DFT results

r2SCAN+rVV10 gives a proton bound to O at the 180° domain wall on (010) in polar orthorhombic (Pca21) HfO2 (with the tetragonal pattern reversed and the polar layers in register, which is locally Pbca, charge +1, defect at (0.25, 0.25, 0.25) of the non-polar parent's cell, 4-fold O site, one defect per 53 Å² of wall) (remark: the proton changes its anion as the wall passes) a shortest bond of H (at its best place at the wall) of 1.03 Å, a Bader charge of H (at its best place at the wall) of 0.60 e, a shortest bond of H (in its preferred domain) of 1.02 Å and a Bader charge of H (in its preferred domain) of 0.60 e.